DFT results

formula & symmetry & case & theory & volume [Å³/atom] \\
\hline
Au1 K3 O2 Rb2 Te1 & P4̄m2, #115 & - & r²SCAN & 31.5 \\
Ag2 Cu1 In1 S4 & I4̄2m, #121 & - & PET-OMat-S (machine-learned potential) & 22.5 \\
Pt3 V2 & Immm, #71 & at 6 GPa & MEAM (force field) & 13.9 \\
Al1 Cu2 Rh1 Sc4 & R3̄m, #166 & - & PET-OMat-S (machine-learned potential) & 17.8 \\